* WPt4Cu3 (I4/mmm): BEEF-vdW (remark: doubtful: it includes the strain energy of another functional's geometry) formation energy -0.1 eV per atom
* MgZrNi₂ (Amm2, No. 38): PBEsol formation energy -0.3 eV per atom
* PuTa₂Rh₉ (P-3m1, No. 164): PET-OMat-S (machine-learned potential) formation energy -0.5 eV per atom
* In₂Ga₄Te₅Se (Cm, No. 8), atomically thin sheet, layer count 1: r2SCAN+D3(BJ)+SOC (remark: doubtful: it includes the strain energy of another functional's geometry) formation energy -0.4 eV per atom